DFT results

Compound & Case & Functional & Binding energy from the valence band top [eV] & Binding energy shift [eV] & Initial state part of the shift [eV] & Screening part of the shift [eV] \\
\hline
high-pressure clinoenstatite (magnesium metasilicate) & Mg 2p XPS peak, reference: magnesium, in space group 194 & DFT (r2SCAN) & 48.27 & -1.23 & -3.86 & 2.63 \\